- Ba3ScBi3 in #12: DFT (r2SCAN) density 5.86 g/cm³, energy above competing phases 40 meV/atom, cohesive energy 3.50 eV/atom
- Ta6AlSn in #200: DFT (r2SCAN) density 14.21 g/cm³, cohesive energy 6.93 eV/atom, states at Fermi level 1.436 per eV per atom
- NaAgIn2Se4 in #13: r2SCAN+rVV10 density 6.15 g/cm³, energy above competing phases 12 meV/atom, cohesive energy 3.29 eV/atom
- Ti6Nb2CN7 in #44: DFT (r2SCAN) density 6.11 g/cm³, cohesive energy 6.79 eV/atom, states at Fermi level 0.382 per eV per atom
- HgAl2BiSbTe in Cm: r2SCANh density 6.11 g/cm³, energy above competing phases 93 meV/atom
- Zr2WN2 in #139: DFT (r2SCAN) density 10.15 g/cm³, energy above competing phases 41 meV/atom, cohesive energy 7.31 eV/atom, states at Fermi level 0.25 per eV per atom
- BaMn2As2 in #139: DFT (r2SCAN) density 5.63 g/cm³, energy above competing phases -182 meV/atom, cohesive energy 3.84 eV/atom
- HBO2 in #1: DFT (r2SCAN) density 2.61 g/cm³, energy above competing phases 52 meV/atom, cohesive energy 5.51 eV/atom [lab value: HBO2 (phase not stated): density 2.486 g/cm³]
- NaNbO3 in #160: DFT (r2SCAN) density 4.37 g/cm³, cohesive energy 5.92 eV/atom [lab value: NaNbO3 (natroniobite): density 4.4 g/cm³ (natural mineral, specific gravity)]
- ordered Ge0.5Si3.5As3 in #12: DFT (r2SCAN) density 3.50 g/cm³, cohesive energy 3.92 eV/atom
- Pd3SeS2 in #131: r2SCAN+rVV10 density 6.55 g/cm³, energy above competing phases 45 meV/atom, cohesive energy 4.09 eV/atom, states at Fermi level 0.13 per eV per atom
- Bi2In3Sb4S12Cl3 in C2/m: r2SCAN+rVV10 density 5.25 g/cm³, energy above competing phases 20 meV/atom, cohesive energy 3.34 eV/atom
- ZnSi2B12 in #62: DFT (r2SCAN) density 2.98 g/cm³, cohesive energy 5.71 eV/atom
- SmY3O6 in #206: DFT (r2SCAN) density 5.58 g/cm³, energy above competing phases 9 meV/atom
- LiAl3N2O2F12 in R-3m: r2SCAN+rVV10 density 2.69 g/cm³, energy above competing phases 8 meV/atom, cohesive energy 4.76 eV/atom
- ordered Na0.5Li0.5Zn2InTe4 in #111: hybrid DFT (HSE06) density 4.99 g/cm³, energy above competing phases 29 meV/atom